Calculated properties

Task: estimate the vdW-DF2 result for RhCo5Ni2 [Pmmn].
Answer: electronic density of states near the Fermi level (within about 0.4 eV) 0.923 states/eV per atom, spin polarization near the Fermi level -50.24 % and maximum local spin moment 1.720 μ_B

Q: What does HISS give for a neutral interstitial F atom in Nb4VO12 [P1, no. 1] (34-atom cell) (remark: doubtful)?
A: The calculated largest energy gap near the Fermi level is 3.534 eV.